r2SCAN meta-GGA predicts that RbKZn2F6 (space group Fm-3m, cubic) has a density of 4.507 g/cm³, a mean distance to the nearest neighbour of 2.210 Å, a lattice constant a of 8.165 Å, a mean distance from K to its 12 nearest neighbours of 2.887 Å and a mean distance from Rb to its 12 nearest neighbours of 2.887 Å.